According to r2SCAN+rVV10, HfS2 (space group P-3m1) (1T polytype, in shear on (0001) along [2-1-10], other stresses relaxed) (remark: the indices depend on the axes' setting, which may be turned 180° about c from the usual one) has a lowest phonon frequency at 7% shear strain (small-supercell wavevectors, translational modes excluded, negative if imaginary) of 1.46 THz.
At the r²SCAN level, an O vacancy with one H 2.3 Å away (charge 0; as H on metal; the missing O was bonded to 1 Ga and 2 Zn; the metals nearest to the vacant site are Ga at 1.6 Å, Zn at 2.0 Å, Zn at 2.7 Å, Ga at 3.0 Å and Ga at 3.7 Å) in low-density amorphous structure of InGaZnO4 at 5.53 grams per cubic centimetre (remark: not checked against measurements; a learned potential made the glass; the structure isn't a minimum in HSE06; it may ionize in a larger cell; this form is never the stable one in HSE06) shows an RMS field spread σ_B of the whole In, Ga and H EPR hyperfine pattern about its center of gravity of 95.5 mT, a residual In, Ga and H hyperfine-induced ESR width without the dominant nucleus (SD of the full spectrum about its centre) of 9.4 mT and a normalized participation ratio of the spin density (~170-atom cell) of 0.037.
According to LAK on r2SCAN geometries, an O atom (bonded to 3 In and 1 Ga; 3.85 Å from the defect) at an O vacancy holding two H (charge +2; as one H on metal and a hydroxyl; the missing O was bonded to 1 In and 2 Ga; nearest metals Ga at 1.8 Å, Ga at 2.0 Å, In at 2.6 Å, In at 3.3 Å and In at 3.3 Å) in amorphous In-Ga oxide (In:Ga = 2:1) (remark: such values missed their lab check; a learned potential made the glass; includes a lasting rearrangement of the glass; the sign means little, as η is near 1) has a ¹⁷O quadrupole coupling C_Q (eQV_zz/h) of 2.50 MHz.
At the RPBE on r2SCAN+rVV10 geometries level, ferroelectric t-PbZr0.5Ti0.5O3(001) (space group P4mm) between O-terminated IrO2(101) electrodes in short circuit (11 cation planes thick, ending in (Zr,Ti)O2, ordered alloy, rutile IrO2 strained to fit the film, abrupt single-domain model) (remark: the same calculation in HSE06 missed its lab check; the electrode is strained by up to 5.9%; an electrode reconstructed) shows an electron barrier height for polarization directed away from the interface of 1.69 eV, an electron Schottky barrier height with polarization pointing toward the interface of 0.62 eV, a p-type Schottky barrier with polarisation pointing away from the interface of 0.79 eV and a hole Schottky barrier height with polarization pointing toward the interface of 1.87 eV.
According to LAK ΔSCF on r2SCAN geometries, an In atom (with a share of the trapped electrons; neighbours O at 2.25, 2.30, 2.31, 2.34 and 2.44 Å; nearest metal In at 3.09 Å; 3.0 Å from the defect) at interstitial H (charge -1; as a hydroxyl; nearest metals Ga at 2.5 Å, In at 2.7 Å, In at 2.9 Å, In at 2.9 Å and In at 3.0 Å) in amorphous In-Ga-Zn oxide (In:Ga:Zn = 3:2:1) (remark: not checked against measurements; a learned potential made the glass; it may ionize in a larger cell; metals trap two of the electrons, and in HSE06 such forms are almost never as stable as charge +1; includes a lasting rearrangement of the glass; without the cell's charged background, about 0.2 eV higher per unit of positive charge) has an In 3d chemical shift in binding energy, referenced to the average of all In sites in the defect-free film of -0.27 eV.
According to r2SCAN+rVV10, the band of the rock of CH3 bonded to N (mixed with the rock of CH3 bonded to C; the higher in wavenumber of 2 such; 2 modes per cell) at the reacting site before the step O-H* + (O)2Hf(NEtMe)2* → (O)3Hf(NEtMe)* + HNEtMe (earlier: Hf(NEtMe)4 binds at O-H and loses NEtMe as HNEtMe, then the grafted group loses NEtMe as HNEtMe to another O-H) on amorphous SiO2 with 4.1 OH per nm² (1.5 nm² cell) (remark: not checked against measurements; one small patch, and a learned potential made the glass) has an infrared band strength per cell for out-of-plane polarisation of 39 km/mol.
According to HSE06-D3(BJ)//r2SCAN+rVV10, the etch step *Zn + *SH + HBr(g) → *Zn-Br + H2S(g) (HBr turning SH into H2S; once the site has reacted with 1 HBr) on bare zinc-blende ZnS(110) (lateral cell area of 1.22 nm²) (remark: not checked against measurements; a higher saddle may lie on the way; a lower path may exist; the barrier may be largely the molecule's release from another site; the saddle may be that of another motion) has an activation energy E_a, referenced to the adsorbed state of 0.94 eV, a ΔE_TS (relative to the separated reactants) of 0.26 eV, an activation energy of the reverse reaction, measured from the adsorbed products of 1.57 eV and an E_a,overall (largest rise from any state to a later one, incl. desorption) of 1.07 eV.
According to r2SCAN+rVV10, the reaction Ga(C2H5)3(g) → Ga(C2H5)2* + C2H5* (dissociative adsorption; Ga(C2H5)2 goes to the P atom and C2H5 to the Ga atom) at two bonded surface atoms (bare Ga and bare P) on clean GaP(110) (1.25 nm² cell) has a length of the newly formed Ga–P bond in the product of 2.35 Å and a length of the newly formed C–Ga bond in the product of 1.99 Å.
At the rev-vdW-DF2//r2SCAN+rVV10 level, a neutral As atom on P's site in clean GaP(001) with the (2×4) mixed-dimer reconstruction (2.36 nm² slab cell) (remark: r2SCAN+rVV10 missed its lab check) shows a ΔE_seg from atomic layer 7 to atomic layer 1 (top layer = 1), negative if favourable of -0.36 eV, a segregation energy from the seventh atomic layer to the third atomic layer (negative if favourable) of -0.16 eV and a segregation energy from the seventh atomic layer to the fifth atomic layer, negative if favourable of -0.05 eV.
According to r2SCAN+rVV10, the etch step (*Si)2SiCl2 + Cl(g) → (*Si)SiCl3 + *Si• (Cl• breaking the Si-Si back bond; once the site has reacted with 1 Cl2) on Si0.5Ge0.5(100) 2×1 with a single Cl bonded to each dimer atom (r(Si–Cl) 2.04 and 2.06 Å, r(Si–Si) 2.33 and 2.34 Å in the initial state, 1.22 nm² cell) (remark: includes the strain of a crowded layer; one random arrangement of the alloy; without the halogen atom's spin-orbit coupling) has a zero-point correction to the adsorption energy before reaction of 0.02 eV.
At the transition-state theory with Eckart tunneling on PW6B95-D3(BJ)//ωB97X-D3(BJ) level, the gas-phase ligand exchange GeH3CH3 + Al(CH3)3 → GeH2(CH3)2 + AlH(CH3)2 (remark: not checked against measurements) shows a log10 k at 100 °C (high-pressure limit, k in cm³ molecule⁻¹ s⁻¹) of -28.5, a log10 k at 200 °C (high-pressure limit, k in cm³ molecule⁻¹ s⁻¹) of -25.6, a log10 k at 300 °C (high-pressure limit, k in cm³ molecule⁻¹ s⁻¹) of -23.6 and a log10 k at 400 °C (high-pressure limit, k in cm³ molecule⁻¹ s⁻¹) of -22.2.
According to r2SCAN+rVV10, initially bare cubic TaN(100), after replacing 5.2 N per nm² by 2 O each (lateral cell area of 0.77 nm²) (remark: a rebuilt layer, which a real surface needn't reach; the slab may be too thin; the starting surface has a lower form) has a mean QTAIM (Bader) atomic charge of added O bonded to 2 Ta of -1.17 e and a d_O-Ta (avg.), added O bound to 2 Ta of 1.935 Å.
According to r²SCAN, the scandium–vacancy complex (Sc_Hf–V_O) in monoclinic hafnium dioxide (space group P21/c, No. 14) (4-coordinate O site, mean O–Hf bond length 2.20 Å, spin-only moments 0 μB (charge -1) and 1 μB (charge -2)) (remark: the pair isn't bound at some charges; one charge would lose its carrier to a band; the host also self-traps holes; such values missed their lab check) has an emission FWHM at 0 K for hole capture in charge state -2 of 0.45 eV.
According to optB88-vdW//rev-vdW-DF2, the elementary step N2H4* → NH2NH* + H* on CO-covered Mo(321) with 9.0 preadsorbed CO per nm² (simulation cell of 1.11 nm² in the surface plane) (remark: the same calculation in rev-vdW-DF2 missed its lab check on clean surfaces' barriers; the layer rearranges into a lower form than its reference; the layer has a lower arrangement that the search missed; counts from the reactant's rearranged layer; the search may have missed a lower arrangement of the layer) has an energy barrier for the surface reaction from the adsorbed initial state of 1.29 eV.
According to DD-r2SCAN, lanthanum-site vanadium in hexagonal lanthanum(III) oxide (μ_tot(q = +2) = 0 μB, μ_tot(q = +1) = 1 μB) (remark: such values missed their lab check) has a vertical photoluminescence energy for electron capture at charge +2 of 1.80 eV and a vertical optical ionization energy, electron to the conduction band, initial charge state +1 of 4.69 eV.
At the one-shot HSE06 on r2SCAN+rVV10 orbitals and geometries level, a free-standing (100) film of 6 cation layers cut from non-polar orthorhombic (Pbcn) ZrO2 (indexed on a 5.0 × 5.6 × 5.2 Å cell, in-plane lattice relaxed, with areas as cut, bare) (remark: not checked against measurements; the Pbcn crystal isn't quite a minimum; the film left that phase as it relaxed, and what it became depends on the search; the k-mesh can miss a band edge) shows an average ionization potential of the two surfaces of 8.29 eV and a depth of the conduction band minimum below the vacuum level, averaged over both faces of 3.16 eV.
According to r²SCAN, an O atom (bonded to 3 Ga; 2.89 Å from the defect) at interstitial H (charge -1; as a hydroxyl; nearest metals Ga at 2.4 Å, Ga at 2.4 Å, Ga at 2.9 Å, Ga at 3.3 Å and Ga at 3.4 Å) in Ga2O3 in the amorphous state (remark: such values missed their lab check; a learned potential made the glass; metals trap two of the electrons; includes a lasting rearrangement of the glass) has a ¹⁷O quadrupole coupling C_Q (eQV_zz/h) of 4.43 MHz and an EFG asymmetry parameter η of 0.63.
At the transition-state theory with Eckart tunneling on r2SCAN-D4//ωB97X-D3(BJ) level, Ta(OH)I4 + H2O → Ta(OH)2I3 + HI (gas-phase protonolysis) (remark: the same calculation in ωB97M-V missed its lab check on rates) shows a log10 k at 100 °C (high-pressure limit, k in cm³ molecule⁻¹ s⁻¹) of -13.5, a log10 k at 200 °C (high-pressure limit, k in cm³ molecule⁻¹ s⁻¹) of -13.6, a log10 k at 300 °C (high-pressure limit, k in cm³ molecule⁻¹ s⁻¹) of -13.6 and a log10 k at 400 °C (high-pressure limit, k in cm³ molecule⁻¹ s⁻¹) of -13.6.
According to r2SCAN+rVV10, the reaction Al(N2H4)2* + 3 F* → Al vacancy + AlF3(N2H4)2(g) at a top Al atom (originally bonded to 3 F and 3 O) on (0001) surface of fluorinated α-Al2O3, 10.2 F atoms/nm² (surface: rebuilt, cell area: 1.37 nm²) (remark: not checked against measurements; a state may be metastable; the surface has many rebuilt forms, and lower ones may exist) has an E_des(etch product) of 6.07 eV.
According to GGA-PBEsol, S diffusion along the coincidence interface of Mo(001) with TiN(001) (8:9 lattice match, 45° rotation, strains of -0.7% and -0.7% in TiN) (remark: the same calculation in r2SCAN missed its lab check; an idealized interface) has a S_Mo–V_Mo pair migration barrier along [010] of 2.04 eV, a S_Mo–V_Mo pair migration barrier along [-100] of 2.04 eV, a migration energy of the S interstitial or interstitialcy along [010] of 1.46 eV and a migration energy of the S interstitial or interstitialcy along [-100] of 1.46 eV.
At the B3LYP-D4/C-PCM level, the second intermediate in the aqueous cleavage of the Si-O bond of Si(C(CH3)3)(OH)2-OSiH3 (a cluster model of a low-k film or a silane's monolayer) by HF with H3O⁺ (3 further explicit waters, etchant at 1 mol/L, its parts already together, associative path; at this point: adduct) shows a length of the Si–O bond to the leaving group of 1.991 Å, a length of the new Si-F bond of 1.682 Å and an entering group–reaction centre–leaving group bond angle of 166 degrees.
At the r2SCAN on r2SCAN+rVV10 geometries level, a surface N atom (bonded to H and 2 Si; 0.3 Å below the adsorbate-free surface's top heavy atom) beside reacted SiMe2(NMe2)2 (split into C6H17N2Si (on N and Si) and H (on N)) on bare (0001) face of beta-Si3N4 (coverage 0.67 × 10¹⁴ cm⁻²) (remark: the surface is metastable, as it has a lower form; other products may be lower) shows a ground-state Bader charge of N of -1.97 e and a q_Bader(N) with the core hole (hole charge included) of -1.54 e.
At the r²SCAN level, an O atom (bonded to 2 In and 2 Ga; 3.51 Å from the defect) at interstitial H (charge +1; as a hydroxyl; nearest metals Zn at 2.4 Å, In at 2.7 Å, In at 2.8 Å, Zn at 2.9 Å and Ga at 3.2 Å) in In-Ga-Zn oxide (amorphous, 1:4:1 metal atomic ratio) (remark: such values missed their lab check; a learned potential made the glass) shows a ¹⁷O quadrupole coupling C_Q (eQV_zz/h) of 1.65 MHz and an EFG asymmetry parameter η of 0.45.
At the ωB97X-D3(BJ) level, gaseous Cu(dmap)(OOH) (dmap: 1-dimethylamino-2-propoxide) shows a permanent dipole moment of 4.20 D.